First-principles data

With RPBE//rev-vdW-DF2, we obtain for the reaction SiHCl2* → SiCl2* + H* on Si-terminated C49-TiSi2(021) (axes a < c < b) an activation barrier relative to the adsorbed reactant of 0.52 eV.
Calculations on the reaction CH2NH2(a) → CHNH2(a) + H(a) on Al-terminated γ-TiAl(110) with optB88-vdW//rev-vdW-DF2 (remark: the same calculation in rev-vdW-DF2 missed its lab check) yield an activation barrier relative to the adsorbed reactant of 1.00 eV.